{"formula": "bare wurtzite ZnO(10-10)", "case": "surface Zn atom (bonded to 3 O, and to N of the adsorbate; 0.1 Å above the adsorbate-free surface's top heavy atom; one of 2 alike) beside the adsorbed product of the step SiH(NMe2)3 → SiH(NMe2)2* + NMe2*, coverage 0.75 per nm²", "xc": "r²SCAN on r²SCAN+rVV10 geometries", "remark": "the product may have lower forms", "Bader charge of Zn (ground state) [e]": 1.24, "Bader charge of Zn (with the core hole, counting its charge) [e]": 1.77, "range of the initial-state Zn 2p3/2 shifts over the like atoms (highest less lowest) [eV]": 0.10}